BaSrS2O8 [P-3m1] by DFT-PBEsol → G_Hill 20.01 GPa, polycrystalline Young's modulus (Hill) 53.23 GPa, elastic constant C11 82.33 GPa, elastic constant C12 41.05 GPa, elastic constant C13 36.03 GPa, elastic constant C33 78.61 GPa
PtAl6 [C2/m] by MACE-MPA-0 (machine-learned potential) → G_Hill 25.75 GPa, polycrystalline Young's modulus (Hill) 71.16 GPa, ν_VRH 0.382, polycrystalline P-wave velocity 5.010 km s⁻¹, speed of sound (shear waves, polycrystal) 2.192 km s⁻¹, θD^el 293.7 K
K2AgLiTeSe [I212121] by DFT-PBEsol → G_Hill 13.92 GPa, polycrystalline Young's modulus (Hill) 35.33 GPa, ν_VRH 0.269, polycrystalline P-wave velocity 3.281 km s⁻¹, speed of sound (shear waves, polycrystal) 1.844 km s⁻¹
LaHfNi2 [Amm2] by MACE-MPA-0 (machine-learned potential) → G_Hill 22.30 GPa, polycrystalline Young's modulus (Hill) 60.34 GPa, ν_VRH 0.353, polycrystalline P-wave velocity 3.258 km s⁻¹, speed of sound (shear waves, polycrystal) 1.553 km s⁻¹, θD^el 193.1 K
NaRuF6 [P312] by SevenNet-0 (machine-learned potential) → G_Hill 6.92 GPa, polycrystalline Young's modulus (Hill) 17.72 GPa, elastic constant C11 19.24 GPa, elastic constant C12 8.03 GPa, elastic constant C13 10.36 GPa, elastic constant C33 28.37 GPa
TiAgZnIn [P4mm] by PET-OMAD-S (machine-learned potential) → G_Hill 39.39 GPa, polycrystalline Young's modulus (Hill) 104.6 GPa, elastic constant C11 146.7 GPa, elastic constant C12 74.61 GPa, elastic constant C13 85.67 GPa, elastic constant C33 128.2 GPa
Ta2V2WMo [P4mm] by PET-OMat-S (machine-learned potential) → G_Hill 42.09 GPa, polycrystalline Young's modulus (Hill) 118.2 GPa, elastic constant C11 302.7 GPa, elastic constant C12 154.4 GPa, elastic constant C13 162.8 GPa, elastic constant C33 294.4 GPa
Ir2AgAuSn8 [I4/mmm] by PET-OMat-S (machine-learned potential) → G_Hill 14.64 GPa, polycrystalline Young's modulus (Hill) 41.20 GPa, ω_max(Γ) of the simulation cell 160.3 cm^-1, energy relative to the composition-weighted average of IrAuSn4 and IrAgSn4 in their P4/mmm forms 1.636 meV/atom, ν_VRH 0.406, polycrystalline P-wave velocity 3.134 km s⁻¹
Au4Ni3 [I4/mmm] by EAM (force field) → G_Hill 31.91 GPa, polycrystalline Young's modulus (Hill) 89.29 GPa, elastic constant C11 191.2 GPa, elastic constant C12 117.3 GPa, elastic constant C13 141.3 GPa, elastic constant C33 149.9 GPa
V3MoN4 [P-6m2] by PET-OMAD-S (machine-learned potential) → G_Hill 236.1 GPa, polycrystalline Young's modulus (Hill) 570.1 GPa, elastic constant C11 595.7 GPa, elastic constant C12 151.5 GPa, elastic constant C13 162.7 GPa, elastic constant C33 803.0 GPa
LaPtGe3 [I4mm] by MACE-MPA-0 (machine-learned potential) → G_Hill 36.12 GPa, polycrystalline Young's modulus (Hill) 96.24 GPa, elastic constant C11 143.7 GPa, elastic constant C12 69.62 GPa, elastic constant C13 73.95 GPa, elastic constant C33 138.7 GPa
IrRhHgGa [F-43m] by PET-OMAD-S (machine-learned potential) → G_Hill 36.75 GPa, polycrystalline Young's modulus (Hill) 103.8 GPa, elastic constant C11 240.2 GPa, elastic constant C12 177.4 GPa, elastic constant C44 40.82 GPa, ν_VRH 0.413